Simulation summary

| Crystal | Method | Remark | Migration energy of the substitutional chlorine–tungsten vacancy complex along [1-10] [eV] |
|---|---|---|---|
| Cl diffusion along the Σ3(112)[1-10] symmetric tilt GB in bcc W | RPBE | the same calculation in r2SCAN missed its lab check; may depend on the cell's width | 2.80 |